Calculated properties

* ZnPt3O6 (Cmmm): HSE06 hybrid DFT static dielectric constant 13
* Y5Cd4Al (215) surface (P4/mmm): r2SCAN meta-GGA work function 3.3 eV
* TlGaTe2 (I4/mcm): r2SCAN meta-GGA bulk modulus 25 GPa
* CaTeO4 (Pbcn): HSE06 hybrid DFT calculated band gap 4.4 eV
* BaCaSi (201) surface (Pnma): r²SCAN+rVV10 surface energy 0.8 J/m2
* CaTaN2 (R-3m): r2SCAN meta-GGA width of the clear window above the lowest plasmon 0.00 eV, width of the hyperbolic range of photon energy 0.47 eV, chroma C* 2, lightness L* 57, redness a* 2, yellowness b* 0.0
* CaLa2Cu2O6 (I4/mmm): r²SCAN+U with the gap of HSE06, with independent particles film's extinction coefficient k at 193 nm 0.41, film's refractive index n at 193 nm 2.47
* La2Mg6Sn3 (P-62m): r2SCAN meta-GGA calculated band gap 0.0 eV
* Rb3MnO3 (P2_1/c): r2SCAN meta-GGA largest atomic moment 2.98 μB, magnetisation 0.00 T, lead of parallel spins over the best other order -48 meV per magnetic atom
* Ba6RhPt2 (Pnnm): r2SCAN meta-GGA magnetic moment 0.0 μB/atom
* γ-CuI (F-43m): r²SCAN+rVV10 magnetic moment 0.0 μB/atom
* C14 Laves phase MgZn2: r²SCAN+rVV10 formation energy -0.2 eV/atom [expt.: formation enthalpy = -0.113 eV/atom (MgZn2 type (C14), 298 K)]
* moganite (SiO2) (C2/c): r2SCAN meta-GGA lattice thermal conductivity along a at 300 K by the Boltzmann equation in r2SCAN 7.33 W/(m K), lattice thermal conductivity along b at 300 K by the Boltzmann equation in r2SCAN 3.57 W/(m K), lattice thermal conductivity along c at 300 K by the Boltzmann equation in r2SCAN 6.49 W/(m K), free path beyond which half of the heat is carried at 300 K by the Boltzmann equation in r2SCAN 9.0 nm, mean lattice thermal conductivity with one isotope of each element at 300 K by the Boltzmann equation in r2SCAN 5.88 W/(m K), share of the heat-carrying phonons' scattering that is by four-phonon collisions at 300 K by the Boltzmann equation in r2SCAN 24.4 % [expt.: SiO2 (quartz, P3121): thermal conductivity = 6.7 W/(m K) (single crystal, in the basal plane, 298 K), thermal conductivity = 12.1 W/(m K) (single crystal, along c, 298 K)]
* CsCl-type ScCo (211) surface: r2SCAN meta-GGA surface energy 2.0 J/m2
* Ba5Nb2O10 (Cmc21), wavelength: 1064: crystal optics for second-harmonic generation (r²SCAN's bands, shifted to HSE06's gap) walk-off of the best phase-matched direction at 1064 nm 1.1 degrees, birefringence at 1064 nm 0.058, shortest phase-matched harmonic 458 nm
* pyrochlore Gd2Hf2O7: r²SCAN, from the elastic constants longitudinal sound speed of a polycrystal 5.97 km/s, shear sound speed of a polycrystal 3.38 km/s, Debye temperature from the elastic constants 472 K
* AuCu3-type YbSn3 (111) surface: r2SCAN meta-GGA work function 3.9 eV
* HfSnO4 (P2/c): r2SCAN meta-GGA largest acousto-optic figure of merit for longitudinal sound 2.26 10⁻¹⁵ s³/kg, largest Brillouin figure n⁷p²/ρv 14.9 10⁻⁹ m² s/kg, change of the mean refractive index with pressure -1.48 10⁻³ per GPa, largest stress-optic coefficient 9.26 per TPa
* Y2AlS (Cmcm): anisotropic Eliashberg theory in r²SCAN superconducting temperature by anisotropic Eliashberg theory in r2SCAN, with any correction for spin-orbit coupling 0.7 K
* CuAl (221) surface (Pm-3m): r2SCAN meta-GGA work function 4.5 eV
* SrMg5Sn2 (103) surface (Immm): r2SCAN meta-GGA work function 3.9 eV
* cubic perovskite BaSnO3: HSE06 hybrid DFT calculated least direct gap 3.05 eV, density 7.21 g/cm³, energy above competing phases -27 meV/atom [expt.: smallest direct gap = 3.5 eV (cubic perovskite, approximate), density = 7.24 g/cm³ (cubic, 298 K)]
* Hf5CuSb3 (P63/mcm): r2SCAN meta-GGA magnetic moment 0.0 μB/atom
* Al2SnO5 (P-1): r2SCAN meta-GGA calculated band gap 3.1 eV
* AgAlTe2 (I-42d), temperature: 300, mass of: Ag, mass: 6.9: Boltzmann equation in r²SCAN, with Ag's mass set to 6.9 mean lattice thermal conductivity at 300 K by the Boltzmann equation in r2SCAN, with one element's mass changed 4.24 W/(m K), lattice thermal conductivity in its best direction at 300 K by the Boltzmann equation in r2SCAN, with one element's mass changed 4.34 W/(m K), lattice thermal conductivity in its worst direction at 300 K by the Boltzmann equation in r2SCAN, with one element's mass changed 4.03 W/(m K), ratio of the best direction's lattice thermal conductivity to the worst's at 300 K by the Boltzmann equation in r2SCAN, with one element's mass changed 1.08, mean lattice thermal conductivity with one isotope of each element at 300 K by the Boltzmann equation in r2SCAN, with one element's mass changed 4.33 W/(m K), mean width of the phonons, as a share of their frequency, at 300 K by the Boltzmann equation in r2SCAN, with one element's mass changed 3.21 %
* Ge(TeO3)2 (P2_1/c): an optimally tuned hybrid with spin-orbit coupling calculated band gap 6.2 eV
* Sc2Se2S (C2/m): r2SCAN meta-GGA lattice thermal conductivity along a at 300 K by the Boltzmann equation in r2SCAN 4.50 W/(m K), lattice thermal conductivity along b at 300 K by the Boltzmann equation in r2SCAN 4.38 W/(m K), lattice thermal conductivity along c at 300 K by the Boltzmann equation in r2SCAN 3.91 W/(m K), free path beyond which half of the heat is carried at 300 K by the Boltzmann equation in r2SCAN 32.6 nm, mean lattice thermal conductivity with one isotope of each element at 300 K by the Boltzmann equation in r2SCAN 4.33 W/(m K), share of the heat-carrying phonons' scattering that is by four-phonon collisions at 300 K by the Boltzmann equation in r2SCAN 4.6 %
* La2SnO (P4/nmm): r²SCAN+rVV10 volume 26 Å³/atom
* Ir2InGa2 (P4/nmm): r2SCAN meta-GGA calculated band gap 0.0 eV
* GaCrTeO6 (P4_2nm): r2SCAN meta-GGA formation energy -1.8 eV/atom
* InZr3N2 (P63/mmc): r2SCAN meta-GGA resistivity at 300 K of a square wire 8 nm wide in r2SCAN, with any correction for spin-orbit coupling 114.1 μΩ cm, Drude lifetime of the electrons at 300 K in r2SCAN, with any correction for spin-orbit coupling 7.6 fs, phonon-limited resistivity at 77 K by Ziman's formula 10.11 μΩ cm, plasma energy in r2SCAN, with any correction for spin-orbit coupling 2.67 eV, rise of the phonon-limited resistivity with temperature at 300 K in r2SCAN, with any correction for spin-orbit coupling 0.407 % per K, ratio of the highest to the lowest resistivity by direction in r2SCAN, with any correction for spin-orbit coupling 1.06
* PrPd2Sn4 (401) surface (Cmcm): r²SCAN+rVV10 surface energy 1.1 J/m2